Calculated properties

We ran HSE06 on tetragonal YbTcIrSi2 (ytterbium technetium iridium silicide) [I-4m2] and found that its calculated band gap is 0.0 eV.
We ran HSE06 on tetragonal GaCrTaO6 (gallium chromium tantalum oxide) [P42nm] and found that its calculated band gap is 1.8 eV.